PBEsol at r²SCAN's lattice predicts that Te on Si's site next to interstitial O in diamond cubic Si [Fd-3m] (charge +2, C1 but nearly Cs symmetry, local vibrational mode: the highest of 2, an asymmetric Si-O-Si stretch) has a harmonic wavenumber (64-site cell, one k-point) of 1062 cm-1.
r²SCAN+rVV10 predicts that the band of the twist of CH2 bonded to C and N (the lower in wavenumber of 2 such; one mode per cell) at the reacting site after the step Hf(NEtMe)4 → Hf(NEtMe)3* + NEtMe* on bare (0001) facet of β-phase Si₃N₄ (1.5 nm² cell) (remark: such values missed their lab check in r2SCAN+rVV10; the product may have lower forms) has a harmonic wavenumber of 1262 cm-1.
PBEsol at r²SCAN's lattice gives a Sn_Si-Hᵢ pair in α-quartz SiO₂ [P3₂21, no. 154] (charge +1, C1 symmetry, local vibrational mode: the 2nd highest of 2, a bend or wag of H across its bond to O) (remark: may lie within the host's longitudinal optical band) a harmonic wavenumber of 1217 cm-1.
HSE06 at r²SCAN's lattice predicts that B_Hf in monoclinic HfO₂ (charge -1, C1 symmetry, local vibrational mode: the 2nd highest of 3) (remark: its lab check passed, but had no case like this) has a harmonic wavenumber of 1168 cm-1.
DFT-r2SCAN predicts that a Ge_Al-Hᵢ pair in alpha-Al₂O₃ (charge 0, C3 symmetry, local vibrational mode: the highest of 2, mainly a stretch of Ge-H) has a harmonic wavenumber of 2354 cm-1 and a harmonic wavenumber (D in place of the defect's H) of 1677 cm-1.
DFT-r2SCAN predicts that interstitial H next to interstitial O in bixbyite In2O3 [Ia-3] (charge +1, C1 symmetry, local vibrational mode: the 4th highest of 4, mainly a stretch of O-O) (remark: its lab check passed, but had no case like this) has a harmonic wavenumber of 920 cm-1, a harmonic wavenumber (¹⁸O in place of ¹⁶O at the defect's O) of 895 cm-1 and a harmonic wavenumber (¹⁸O in place of ¹⁶O at an O 1.48 Å from the defect's O) of 895 cm-1.
HSE06 at r²SCAN's lattice predicts that B_Si in 4H-SiC [P6₃mc, no. 186] (4H polytype, charge -1, C3v symmetry, local vibrational mode: the 3rd highest of 3, mostly of atoms other than the defect's B, in a phonon gap) (remark: its lab check passed, but had no case like this) has a harmonic wavenumber of 683 cm-1.